Simulation summary

transition-state theory on RPBE with PBEsol's prefactor run on single Ru adatom at a B step of stepped Ru(0001) (triangular microfacet, every third step-edge site being Sn) (remark: the same calculation in r2SCAN+rVV10 missed its lab check on barriers; functionals disagree on its spin; the added element's arrangement is assumed) finished: rate per path of descending the step by a hop (25 °C) = 6.1 s⁻¹, rate per path of descending the step by a hop (100 °C) = 1300 s⁻¹, rate per path of descending the step by a hop (250 °C) = 630000 s⁻¹, rate per path of descending the step by a hop (400 °C) = 1.9e+07 s⁻¹